Simulation summary

## rutile TiO2 [P42/mnm], Ta on Ti's site, charge 0, spin 1/2, about C2v symmetry, nucleus: Ti with 6 O at 1.86 to 2.03 Å, 2.86 Å from the atom with the most spin, the lower in isotropic coupling's size of 2 such
r²SCAN on HSE06 geometries results
remark: not checked against measurements; the defect's images may have set the spin's place
nuclear quadrupole coupling constant C_Q of ⁴⁷Ti: 22.3 MHz